Calculated properties

DFT (HSE06) predicts that tetragonal VMo$_{2}$O$_{6}$ (space group P4$_{2}$/mnm) (start: HSE06) has a band gap of the HSE06 run from which G0W0 starts of 0.73 eV. DFT (HSE06) gives manganese titanate-II (start: HSE06) a band gap of the HSE06 run from which G0W0 starts of 3.33 eV. DFT (HSE06) predicts that monoclinic Ag$_{2}$NiMnO$_{4}$ (space group P2/m) (start: HSE06) has a band gap of the HSE06 run from which G0W0 starts of 1.43 eV.